Calculated properties

Q: What does DFT-PBEsol give for barium at the strontium position in SrCa2Zn2 intermetallic (C2/m, no. 12) (1 in 5)?
A: The average DOS within approximately ±0.4 eV of the Fermi level is 0.871 states/eV per atom.

Task: estimate the r2SCAN+rVV10 result for Mn3Si (Fm-3m) (remark: doubtful: the cell isn't fully relaxed).
Answer: average DOS within approximately ±0.4 eV of the Fermi level 0.513 states/eV per atom, spin polarisation in the vicinity of the Fermi level 98.47 % and largest local spin magnetic moment μ_spin 2.970 Bohr magnetons
When Mn3Si (Fm-3m) is measured, the ordered moment is 0.2 μB (Heusler type, for Mn, Mn II site, approximate).

Q: What does DFT (r2SCAN) give for a neutral Ga interstitial in MgGa3 (Pm-3m) (32-atom cell) (remark: doubtful)?
A: The average DOS within approximately ±0.4 eV of the Fermi level is 0.348 states/eV per atom.

Q: What does DFT-PBEsol give for manganese at the yttrium position (17-fold site) in yttrium silicide YSi3 (I4/mmm, no. 139) (1 in 8)?
A: The average DOS within approximately ±0.4 eV of the Fermi level is 0.408 states/eV per atom, the spin polarisation in the vicinity of the Fermi level is -6.13 %, the net magnetic moment of the simulation cell (spin only) is 3.105 Bohr magnetons and the largest local spin magnetic moment μ_spin is 3.133 Bohr magnetons.